First-principles data

RPBE predicts that a single Ir atom adsorbed on Ni(100) has an adatom–Ni bond length (shortest) at the lowest-barrier diffusion transition state of 2.27 angstrom, a saddle-point height over the outermost atom of the clean surface, lowest-energy hopping path of 1.74 angstrom, a net Bader charge at the saddle point of the lowest-energy hopping path of -0.32 e and an absolute Hirshfeld spin moment of the adatom at the saddle point of the easiest hop of 1.63 μ_B.

PBEsol on r²SCAN geometries predicts that a potassium substitutional on titanium in Si2Ti in Fddd (chemical potentials bounded by the elemental phases or spontaneous vacancy formation, competing compounds not considered) (remark: not checked against measurements) has a K impurity formation energy in the Ti-rich limit, referenced to bulk K of 7.52 eV and a K impurity formation energy in the Si-rich limit, referenced to bulk K of 5.51 eV.

PBEsol predicts that carbon interstitial migration in N2OSi2 in Cmc21 (path: the lowest for long-range travel, charge 0) (remark: not checked against measurements) has an activation energy for migration of 3.43 eV.

PBE0-D3(BJ)//ωB97X-D3(BJ) predicts that the gas-phase dissociation Mo(CO)4(py) → Mo(CO)3(py) + CO (py: pyridine) (remark: not checked against measurements) has a bond dissociation energy (BDE) at 0 K of 1.64 eV.

r²SCAN with HSE06 band edges gives a scandium substitutional on zinc in MgSe4Zn3 in P-43m (atomically ordered alloy, growth limit most favourable to defect formation, scandium and zinc chemical potentials of -2.4 and 0 eV, respectively, measured from the elements) (remark: not checked against measurements) a defect formation energy of the +1 charge state for E_F at the valence band edge of -0.82 eV, a defect formation energy of the -1 charge state for E_F at the valence band edge of 4.83 eV and a defect formation energy at mid-gap of 0.50 eV.

r²SCAN gives an In atom (with a share of the trapped electrons; neighbours O at 2.12, 2.15, 2.18 and 2.20 Å; nearest metal In at 2.77 Å; 4.55 Å from the defect) at interstitial H (charge -1; as a hydroxyl; nearest metals In at 2.5 Å, Zn at 2.5 Å, In at 2.6 Å, In at 2.7 Å and In at 3.0 Å) in amorphous In-Zn-O with In:Zn = 2:1 (remark: not checked against measurements; a learned potential made the glass; it may ionize in a larger cell; metals trap two of the electrons, and in HSE06 such forms are almost never as stable as charge +1; without the cell's charged background, about 0.2 eV higher per unit of positive charge; with the core hole its sign may differ) an initial-state chemical shift of the In 1s binding energy from its mean in the defect-free film of 0.07 eV and an initial-state chemical shift of the In 1s XPS binding energy from the same atom's defect-free value of 0.43 eV.

r²SCAN ΔSCF predicts that a Ga atom (neighbours O at 1.87, 1.90, 2.04 and 2.04 Å; H at 1.66 Å; nearest metal Zn at 2.96 Å; 1.66 Å from the defect) at interstitial H (charge -1; as H on metal; nearest metals Ga at 1.7 Å, Zn at 1.7 Å, Ga at 2.6 Å, Zn at 2.9 Å and Zn at 3.3 Å) in amorphous Ga-Zn oxide (Ga:Zn = 1:2) (remark: not checked against measurements; a learned potential made the glass; usually not the lowest form at this charge; without the cell's charged background, about 0.2 eV higher per unit of positive charge) has a gallium 2p core-level binding energy minus its mean value in the film without defects of 0.13 eV.

r²SCAN gives a single Sb atom inserted into the a-Si:H network at 10 at.% H (charge state +1, averaged over the lowest-energy site in each cell) (remark: a learned potential made the glass) a N↑ − N↓ of 0.0 μ_B.

harmonic transition-state theory on r²SCAN+rVV10//rev-vdW-DF2 gives the reaction Cu(hfac)2* + H* → Cu(hfac)* + Hhfac* on Al/Cu-terminated θ-CuAl2(101) (Hhfac: hexafluoroacetylacetone (enol), hfac: hexafluoroacetylacetonate) (remark: the same calculation in rev-vdW-DF2 missed its lab check on barriers; the barrier may be far too high, as the path may not begin at the reactant's lowest pose; only an estimate, as no saddle converged) a log10 of the site-normalized backward rate constant in s⁻¹ at unit coverages, 300 °C of -7.2.

DD-r²SCAN predicts that a pair made of a phosphorus-on-indium antisite and a phosphorus-on-indium antisite in InP (lowest-energy structure taken separately for each charge) has a defect relaxation volume for q = 0 of -24.2 Å^3, a (dE_f/dε_∥)_min over orientations, (001) biaxial strain, tension positive, q = 0 of 7 meV/%, a largest (most positive or least negative) strain derivative of the formation energy among defect orientations, (001) biaxial tension, q = 0 of 168 meV/%, a dE_f/dε for uniaxial stress ∥ [110] (ε > 0 in tension, q = 0, min. over orientations) of -51 meV/% and a dE_f/dε for uniaxial stress ∥ [110] (ε > 0 in tension, q = 0, max. over orientations) of 131 meV/%.

one-shot HSE06 on r²SCAN+rVV10 orbitals and geometries gives a freestanding (001)-oriented monoclinic ZrO2 (P21/c) thin film with a thickness of 6 cation layers (2×1 lateral cell (54 Å²), no adsorbates, 1 substitutional Ce at Zr sites, dopants in the film centre) (remark: not checked against measurements) a solution energy per Ce, taking up fluorite CeO2 and giving off monoclinic ZrO2 of 0.522 eV per Ce.

r²SCAN predicts that an O atom (bonded to 2 In and 2 Zn; 3.14 Å from the defect) at an O vacancy holding one H (charge -1; as H on metal; the missing O was bonded to 1 In and 3 Zn; nearest metals In at 1.5 Å, Zn at 1.8 Å, Zn at 1.9 Å, Zn at 2.2 Å and In at 3.3 Å) in amorphous In-Zn oxide (In:Zn = 1:3) (remark: not checked against measurements; a learned potential made the glass; it may ionize in a larger cell; metals trap two of the electrons, and in HSE06 such forms are almost never as stable as charge +1; without the cell's charged background, about 0.2 eV higher per unit of positive charge; with the core hole its sign may differ) has an initial-state chemical shift of the O 1s binding energy from its mean in the defect-free film of -0.01 eV and an initial-state chemical shift of the O 1s XPS binding energy from the same atom's defect-free value of 0.12 eV.